First-principles data

[binary-encounter-Bethe (BEB) theory on Hartree-Fock orbitals with an ωB97M-V threshold] gaseous RhCp(NCMe), name: (acetonitrile)(cyclopentadienyl)rhodium (remark: not checked against measurements): total electron-impact ionization cross section at 8 eV = 0.100 Å², total electron-impact ionization cross section at 10 eV = 0.553 Å², total electron-impact ionization cross section at 12 eV = 1.49 Å², total electron-impact ionization cross section at 15 eV = 3.47 Å², total electron-impact ionization cross section at 20 eV = 7.79 Å², total electron-impact ionization cross section at 30 eV = 14.5 Å²
[binary-encounter-Bethe (BEB) theory on G0W0 levels//ωB97X-D3(BJ)] gaseous TaCl3(OH), name: trichloro(hydroxo)tantalum (remark: not checked against measurements): total electron-impact ionization cross section at 8 eV = 0.0671 Å², total electron-impact ionization cross section at 10 eV = 0.299 Å², total electron-impact ionization cross section at 12 eV = 0.547 Å², total electron-impact ionization cross section at 15 eV = 2.68 Å², total electron-impact ionization cross section at 20 eV = 6.80 Å², total electron-impact ionization cross section at 30 eV = 12.1 Å²
[binary-encounter-Bethe (BEB) theory on G0W0 levels//ωB97X-D3(BJ)] gaseous Mo(NtBu)2(NMe2)2, name: bis(tert-butylimido)bis(dimethylamido)molybdenum (remark: not checked against measurements): total electron-impact ionization cross section at 8 eV = 0.164 Å², total electron-impact ionization cross section at 10 eV = 1.40 Å², total electron-impact ionization cross section at 12 eV = 3.31 Å², total electron-impact ionization cross section at 15 eV = 8.66 Å², total electron-impact ionization cross section at 20 eV = 20.5 Å², total electron-impact ionization cross section at 30 eV = 37.0 Å²
[binary-encounter-Bethe (BEB) theory on G0W0 levels//ωB97X-D3(BJ)] gaseous Y(OH), name: hydroxoyttrium (remark: not checked against measurements): total electron-impact ionization cross section at 8 eV = 1.72 Å², total electron-impact ionization cross section at 10 eV = 3.13 Å², total electron-impact ionization cross section at 12 eV = 4.15 Å², total electron-impact ionization cross section at 15 eV = 5.49 Å², total electron-impact ionization cross section at 20 eV = 6.93 Å², total electron-impact ionization cross section at 30 eV = 8.15 Å²
[binary-encounter-Bethe (BEB) theory on G0W0 levels//ωB97X-D3(BJ)] gaseous CrMe, name: methylchromium (remark: not checked against measurements): total electron-impact ionization cross section at 8 eV = 0.0736 Å², total electron-impact ionization cross section at 10 eV = 0.672 Å², total electron-impact ionization cross section at 12 eV = 1.42 Å², total electron-impact ionization cross section at 15 eV = 2.71 Å², total electron-impact ionization cross section at 20 eV = 4.56 Å², total electron-impact ionization cross section at 30 eV = 6.86 Å²
[binary-encounter-Bethe (BEB) theory on G0W0 levels//ωB97X-D3(BJ)] gaseous TaFCl2, name: dichlorofluorotantalum (remark: not checked against measurements; a ground state's spin is unsure; spin-contaminated): total electron-impact ionization cross section at 8 eV = 0.0846 Å², total electron-impact ionization cross section at 10 eV = 0.607 Å², total electron-impact ionization cross section at 12 eV = 1.07 Å², total electron-impact ionization cross section at 15 eV = 2.43 Å², total electron-impact ionization cross section at 20 eV = 5.37 Å², total electron-impact ionization cross section at 30 eV = 9.20 Å²
[binary-encounter-Bethe (BEB) theory on Hartree-Fock orbitals with an ωB97M-V threshold] gaseous Cu(OH)(iPr-amd), name: (N,N'-diisopropylacetamidinato)(hydroxo)copper (remark: not checked against measurements): total electron-impact ionization cross section at 8 eV = 0.0875 Å², total electron-impact ionization cross section at 10 eV = 0.484 Å², total electron-impact ionization cross section at 12 eV = 0.931 Å², total electron-impact ionization cross section at 15 eV = 2.81 Å², total electron-impact ionization cross section at 20 eV = 8.24 Å², total electron-impact ionization cross section at 30 eV = 16.9 Å²
[binary-encounter-Bethe (BEB) theory on Hartree-Fock orbitals with an ωB97M-V threshold] gaseous CrI, name: chromium monoiodide (remark: not checked against measurements; its ionization threshold is unsure): total electron-impact ionization cross section at 8 eV = 0.00773 Å², total electron-impact ionization cross section at 10 eV = 0.953 Å², total electron-impact ionization cross section at 12 eV = 2.41 Å², total electron-impact ionization cross section at 15 eV = 4.42 Å²
[binary-encounter-Bethe (BEB) theory on G0W0 levels//ωB97X-D3(BJ)] gaseous ScMe2, name: dimethylscandium (remark: not checked against measurements): total electron-impact ionization cross section at 8 eV = 0.371 Å², total electron-impact ionization cross section at 10 eV = 1.02 Å², total electron-impact ionization cross section at 12 eV = 1.95 Å², total electron-impact ionization cross section at 15 eV = 3.66 Å², total electron-impact ionization cross section at 20 eV = 6.38 Å², total electron-impact ionization cross section at 30 eV = 9.72 Å²
[binary-encounter-Bethe (BEB) theory on G0W0 levels//ωB97X-D3(BJ)] gaseous InMeBr, name: bromo(methyl)indium (remark: not checked against measurements): total electron-impact ionization cross section at 8 eV = 0.00812 Å², total electron-impact ionization cross section at 10 eV = 0.293 Å², total electron-impact ionization cross section at 12 eV = 1.39 Å², total electron-impact ionization cross section at 15 eV = 3.25 Å², total electron-impact ionization cross section at 20 eV = 6.15 Å², total electron-impact ionization cross section at 30 eV = 9.63 Å²
[binary-encounter-Bethe (BEB) theory on Hartree-Fock orbitals with an ωB97M-V threshold] gaseous Fe(iPr-amd)2, name: bis(N,N'-diisopropylacetamidinato)iron (remark: not checked against measurements): total electron-impact ionization cross section at 8 eV = 0.0918 Å², total electron-impact ionization cross section at 10 eV = 0.804 Å², total electron-impact ionization cross section at 12 eV = 1.87 Å², total electron-impact ionization cross section at 15 eV = 5.68 Å², total electron-impact ionization cross section at 20 eV = 16.3 Å², total electron-impact ionization cross section at 30 eV = 32.7 Å²